First-principles data

* SiCl4(ad) → SiCl3(ad) + Cl(ad) on Co/Si-terminated CoSi(100) precovered with CO at 3.4 × 10¹⁴ cm⁻², 1.17 nm² cell: harmonic transition-state theory on rev-vdW-DF2 (remark: this method missed its lab check on clean surfaces' barriers; any barrier to entering the layer is left out; DFT didn't follow the whole path; may be too fast, as any rise to the separated fragments isn't counted) log10 of the reaction probability per collision from the gas (300 °C, if the layer doesn't block it) -0.9